First-principles data

1. MgZnGe₂O₆ (C2/c): MACE-MPA-0 (machine-learned potential) isotropic aggregate VS 2.968 km s⁻¹, θD from the mean sound velocity 427.8 K
2. Pb4HgS3Se2 (R3m): AM05 (remark: doubtful) electron effective mass m* 0.16 m0
3. CaRhP (P6₃/mmc): rev-vdW-DF2 enthalpy of formation -0.97 eV atom⁻¹
4. Zn₇SeTe₆ (R3m): PET-OMAD-S (machine-learned potential) enthalpy of formation -0.43 eV atom⁻¹
5. CaZrN₂ (R3̄m), (0001) plane strained biaxially by +1%: HSEsol calculated lowest direct bandgap 2.091 eV
6. TiCr2SiC4 (P3m1): r2SCAN enthalpy of formation 0.13 eV atom⁻¹
7. Na2LiInCl6 (R3): r2SCAN enthalpy of formation -1.81 eV atom⁻¹
8. Cd₃Hg₂SeTe₄ (R3m), (101̄0) plane strained biaxially by -0.8%: r2SCAN volume per atom 33.8 Å³ per atom